Simulation summary

Q: What does rev-vdW-DF2//r2SCAN+rVV10 give for the reaction Zr-O-H* + Ti(OMe)4 → Zr-O-Ti(OMe)3* + MeOH (next cycle's ligand exchange; following O-H* + ZrCl4 → O-ZrCl3* + HCl and then O-ZrCl3* + H2O → O-ZrCl2(OH)* + HCl and then O-ZrCl2(OH)* + H2O → O-ZrCl(OH)2* + HCl and then O-ZrCl(OH)2* + H2O → O-Zr(OH)3* + HCl; the grafted Zr is bonded to one O and one OH of the surface) on hydroxylated α-cristobalite SiO<sub>2</sub>(101) (single silanols, 4.9 OH/nm²) (calculated in a cell of 1.63 square nanometers) (remark: r2SCAN+rVV10 missed its lab check on barriers)?
A: The intrinsic activation energy (adsorbed state to transition state) is 0.79 eV, the energy of the transition state with respect to the infinitely separated reactants is -1.11 eV, the reverse energy barrier from the product state before desorption is 0.75 eV and the largest energy rise from any state to any later state along the reaction coordinate, including product desorption is 1.17 eV.